With ωB97M-V//ωB97X-D3(BJ), we obtain for the HfHF3···GeH3F product complex formed by gas-phase ligand exchange between HfF4 and GeH4 (singlet state) (remark: not checked against measurements) an enthalpy at 298 K relative to the separated reactants of 93.7 kJ/mol. With r2SCAN-D4//ωB97X-D3(BJ), we obtain for the product complex of the gas-phase protolysis RhF6 + (CH3)3CNH2 → Rh((CH3)3CNH)F5 + HF (quartet) (remark: not checked against measurements) an enthalpy at 298 K relative to the separated reactants of -191.6 kJ/mol.